DFT results

formula	symmetry	functional	remark	result
InAl3P4	P-43m	r²SCAN	signs depend on the cell's orientation	ions' part of the Pockels coefficient (r41) 0.39 pm/V
chalcopyrite LiInSe2	I-42d	r²SCAN and r²SCAN+rVV10	signs depend on the cell's orientation	ions' part of the Pockels coefficient (r63) -0.89 pm/V; ions' part of the Pockels coefficient (r41) -0.04 pm/V